Calculated properties

Calculations on orthorhombic Cd₃STe₂ (Imm2, no. 44) with WC yield a me* of 0.07 m_e.
With r²SCAN, we obtain for tetragonal calcium titanium oxide (CaTiO₃) (P4/mbm, no. 127) a me* of 0.62 m_e.
With HISS, we obtain for urea phase I (CH₄N₂O) (6 GPa) a me* of 0.78 m_e.
With WC, we obtain for monoclinic CuSnCl₃ (Pm, no. 6) a me* of 0.61 m_e.